Simulation summary

K3PbPu3Se8 (R-3m); r2SCAN+rVV10; states at the Fermi level per eV per atom of its element (Pb 6s): 0.006; states at the Fermi level per eV per atom of its element (Pb 6p): 0.030; states at the Fermi level per eV per atom of its element (Pu 6d): 0.062; states at the Fermi level per eV per atom of its element (Pu 5f): 2.71; states at the Fermi level per eV per atom of its element (Se 4p): 0.049
ScSn₂YZn₂ (P6₃/mmc); r2SCAN; states at the Fermi level per eV per atom of its element (Y 4d): 0.34; states at the Fermi level per eV per atom of its element (Sc 3d): 0.30; states at the Fermi level per eV per atom of its element (Zn 3d): 0.005; states at the Fermi level per eV per atom of its element (Sn 5s): 0.005; states at the Fermi level per eV per atom of its element (Sn 5p): 0.086
AuMnPd₂ (P4/mmm); r2SCAN; states at the Fermi level per eV per atom of its element (Mn 3d): 0.17; states at the Fermi level per eV per atom of its element (Pd 4d): 0.25; states at the Fermi level per eV per atom of its element (Au 5d): 0.062
Mo₄VW₃ (Pmmm); r2SCAN; states at the Fermi level per eV per atom of its element (V 3d): 0.48; states at the Fermi level per eV per atom of its element (W 5d): 0.28; states at the Fermi level per eV per atom of its element (Mo 4d): 0.45